Calculated properties

Formula & Case & Functional & Remark & Base-10 logarithm of the barrier-crossing rate constant in s⁻¹ at 400 °C & Base-10 logarithm of the barrier-crossing rate constant in s⁻¹ at 600 °C & Base-10 logarithm of the barrier-crossing rate constant in s⁻¹ at 800 °C & Base-10 logarithm of the barrier-crossing rate constant in s⁻¹ at 1000 °C \\
\hline
clean Si(001)-(2×1) apart from the reaction site & reaction GeH3* → GeH2* + H* (decomposition of an adsorbed fragment; the group's H moves to a surface Si atom that is three or more bonds from its site, and its Ge atom bonds to a surface Si atom that is two bonds from its site) at the two atoms of one dimer (Ge-GeH3 and Ge-H), 2.36 nm² cell & transition-state theory on HSE06-D3(BJ)//r2SCAN+rVV10 & r2SCAN+rVV10 missed its lab check on barriers; a bare dimer is flat rather than buckled in some state; a lower path may exist; a spin crossing wasn't calculated; a structure isn't fully relaxed & 8.0 & 9.1 & 9.8 & 10.3 \\